Calculated properties

Formula; Symmetry; Case; Functional; Remark; Result; experiment
hexagonal Mn3Ge; P6_3/mmc; -1.5% uniaxial strain along [0001]; r2SCAN meta-GGA; -; "density of states within about 0.2 eV of the Fermi energy 0.704 states/eV per atom; spin polarization near E_F -23.20 %; largest on-site spin moment 3.536 μ_B; strain-induced change in total energy 1.685 meV atom⁻¹; stress along the uniaxial loading direction (positive for tension) -2.652 GPa"; unstrained Mn3Ge (hexagonal, P63/mmc): ordered moment 2 μB (for Mn, neutron diffraction)
Zn3C; R-3m; -; LDA (VWN); -; "density of states within about 0.2 eV of the Fermi energy 0.323 states/eV per atom; ⟨v_F⟩ 8.264 10⁵ m/s"; -
Cd4ZnSe5; R-3m; -; DFT-LDA; -; density of states within about 0.2 eV of the Fermi energy 0.350 states/eV per atom; -
PtCd5; P-6m2; -; SCAN; -; density of states within about 0.2 eV of the Fermi energy 0.327 states/eV per atom; -
ZnSn4SeTe4; I4mm; -; HISS; -; density of states within about 0.2 eV of the Fermi energy 0.036 states/eV per atom; -
Pt2MgGa; P4/mmm; -; mBEEF; -; density of states within about 0.2 eV of the Fermi energy 0.252 states/eV per atom; -
BaRhAg2; R3m; -; SOGGA11; -; "density of states within about 0.2 eV of the Fermi energy 0.416 states/eV per atom; ⟨v_F⟩ 6.708 10⁵ m/s"; -
VMo3; Fm-3m; on the lattice of NbMo3; r2SCAN meta-GGA; -; "density of states within about 0.2 eV of the Fermi energy 0.537 states/eV per atom; ⟨v_F⟩ 6.374 10⁵ m/s; direction-averaged Drude plasma frequency 6.928 eV; ρ_0λ averaged over transport directions 8.075 10⁻¹⁶ Ω m²"; -
NbIrLi; P-62m; on the lattice of NbIrZn; vdW-DF-C09; doubtful; density of states within about 0.2 eV of the Fermi energy 0.823 states/eV per atom; -
AgPt5; C2/m; -; DFT (PBEsol); -; "density of states within about 0.2 eV of the Fermi energy 1.235 states/eV per atom; Voigt–Reuss–Hill shear modulus 72.10 GPa; VRH Young's modulus 197.6 GPa; polycrystalline Poisson's ratio ν (Hill average) 0.370; longitudinal sound velocity v_l (polycrystalline) 4.214 km s⁻¹; shear sound speed (polycrystalline) 1.913 km s⁻¹"; -
Hf2RuRh; Fm-3m; on the lattice of Ti2RuRh; LDA (VWN); -; "density of states within about 0.2 eV of the Fermi energy 0.633 states/eV per atom; ⟨v_F⟩ 4.942 10⁵ m/s"; -
AuInAg2; P4/mmm; on the lattice of AuInSn2; r2SCAN meta-GGA; -; density of states within about 0.2 eV of the Fermi energy 0.377 states/eV per atom; -
ErFe2Si2; I4/mmm; -2% biaxial strain in the (001) plane; MS-B86bl; doubtful; density of states within about 0.2 eV of the Fermi energy 1.494 states/eV per atom; -
HfNb; P2_1/m; -; r2SCAN meta-GGA; -; "density of states within about 0.2 eV of the Fermi energy 1.275 states/eV per atom; ⟨v_F⟩ 2.953 10⁵ m/s; direction-averaged Drude plasma frequency 4.787 eV; ρ_0λ averaged over transport directions 8.381 10⁻¹⁶ Ω m²"; -
TiCoGe; P-62m; +1.2% biaxial strain in the (0001) plane; r2SCAN meta-GGA; doubtful: the cells may be in different spin or electronic states, so their differences needn't come from the stated change; "density of states within about 0.2 eV of the Fermi energy 0.500 states/eV per atom; spin polarization near E_F -29.92 %; largest on-site spin moment 1.141 μ_B; strain-induced change in total energy -4.743 meV atom⁻¹; mean in-plane normal stress in the tension-positive convention -2.679 GPa"; -
AlB2-type TaB2; P6/mmm; -; HSEsol; -; "density of states within about 0.2 eV of the Fermi energy 0.271 states/eV per atom; ⟨v_F⟩ 10.55 10⁵ m/s"; -
TiCuAl6; P4/mmm; -; r2SCAN meta-GGA; -; density of states within about 0.2 eV of the Fermi energy 0.514 states/eV per atom; -
Ti2S3; R-3m; -; optB86b-vdW; -; density of states within about 0.2 eV of the Fermi energy 0.485 states/eV per atom; -
InB2P2Sb; P3m1; -; r2SCAN+D4; -; density of states within about 0.2 eV of the Fermi energy 0.095 states/eV per atom; -
WFe3Si2; P4/mmm; -; mTASK; -; density of states within about 0.2 eV of the Fermi energy 0.366 states/eV per atom; -
HfZrCSe; P-6m2; on the lattice of HfZrCS; r2SCAN meta-GGA; -; density of states within about 0.2 eV of the Fermi energy 0.165 states/eV per atom; -
SrAgSi3; I4mm; on the lattice of SrAgGe3; DFT (PBEsol); -; "density of states within about 0.2 eV of the Fermi energy 0.264 states/eV per atom; direction-averaged Drude plasma frequency 5.062 eV; unscreened plasma energy in the basal plane 5.961 eV; Drude ħω_p (c-axis component) 2.409 eV; ρ_0λ averaged over transport directions 18.16 10⁻¹⁶ Ω m²; ρλ perpendicular to the c-axis 13.51 10⁻¹⁶ Ω m²"; -
InPd; P63/mmc; -; optB88-vdW; -; "density of states within about 0.2 eV of the Fermi energy 0.352 states/eV per atom; ⟨v_F⟩ 9.166 10⁵ m/s"; -
NiTeSe; P3m1; on the lattice of PdTeSe; HSE06 hybrid DFT; -; "density of states within about 0.2 eV of the Fermi energy 0.372 states/eV per atom; ⟨v_F⟩ 5.263 10⁵ m/s"; -